Computed values

Q: What does transition-state theory on RPBE//r²SCAN+rVV10 give for the etch step (*Si)3Si• + IF5(g) → (*Si)3SiF + IF4(g) (the dangling bond taking F from IF5) on Si(111) terminated with one F per outermost Si atom (cell area 1.15 nm²) (remark: r2SCAN+rVV10 missed its lab check on barriers; semilocal DFT tends to lower or remove radicals' barriers)?
A: The log10 of the reaction rate per free site (s⁻¹) from the gas at 1 Torr and 25 °C is -1.7, the log10 of the reaction rate per free site (s⁻¹) from the gas at 1 Torr and 250 °C is -0.1 and the log10 of the reaction rate per free site (s⁻¹) from the gas at 1 Torr and 600 °C is 0.9.